{"compound": "Rh_4/SiO₂(101) (α-cristobalite, 2.4 OSiMe3 nm⁻², 2.4 OH nm⁻²)", "system": "unreacted with the surface", "method": "rev-vdW-DF2", "remark": "the same calculation in r2SCAN+rVV10 missed its lab check; may include a change of the surface itself; an atom lies within the surface; rests on an intact structure that is metastable against reacting with the surface; the flat form isn't level", "energy of the heaped or upright form less the flat-lying form [eV]": -0.69}
{"compound": "Ag3 cluster on freestanding monolayer MoS₂ with one in 16 top S atoms missing", "system": "unreacted with the surface", "method": "rev-vdW-DF2", "remark": "the same calculation in r2SCAN+rVV10 missed its lab check; the flat form isn't level", "energy of the heaped or upright form less the flat-lying form [eV]": -0.10}
{"compound": "a 2-atom Ag cluster on bare cubic TaN(100), distorted", "system": "unreacted with the surface", "method": "RPBE", "remark": "the same calculation in r2SCAN+rVV10 missed its lab check; a soft, vacancy-free slab, unlike the real crystal", "energy of the heaped or upright form less the flat-lying form [eV]": 0.64}
{"compound": "a 6-atom Cu cluster on Si(100)-(2×1), with one OH and one H on each dimer, and every OH on the same side of the row", "system": "unreacted with the surface", "method": "HSE06+D3(BJ)//r²SCAN+rVV10", "remark": "the same calculation in r2SCAN+rVV10 missed its lab check; an atom lies within the surface; rests on an intact structure that is metastable against reacting with the surface; the flat form isn't level", "energy of the heaped or upright form less the flat-lying form [eV]": -0.01}
{"compound": "a 3-atom Au cluster on hydroxylated α-Al2O3(0001), with 15.3 bridging OH per nm²", "system": "unreacted with the surface", "method": "r²SCAN+rVV10", "remark": "this method missed its lab check; may include a change of the surface itself; the flat form isn't level", "energy of the heaped or upright form less the flat-lying form [eV]": -0.54}
{"compound": "a 4-atom Pt cluster on bare GaN(10-10)", "system": "unreacted with the surface", "method": "HSE06+D3(BJ)//r²SCAN+rVV10", "remark": "the same calculation in r2SCAN+rVV10 missed its lab check", "energy of the heaped or upright form less the flat-lying form [eV]": 0.12}
{"compound": "a 5-atom Ag cluster on bare monoclinic HfO2(-111)", "system": "unreacted with the surface", "method": "DFT (PBEsol)", "remark": "the same calculation in r2SCAN+rVV10 missed its lab check; the heaped form may be barely stable, or a saddle", "energy of the heaped or upright form less the flat-lying form [eV]": 0.18}
{"compound": "4-atom Sn cluster on the TiN(111) surface terminated with a monolayer of NH substituting for the next N layer", "system": "unreacted with the surface", "method": "r²SCAN+rVV10", "remark": "this method missed its lab check; a lower flat form between the capping groups may have been missed; an idealized termination", "energy of the heaped or upright form less the flat-lying form [eV]": 0.01}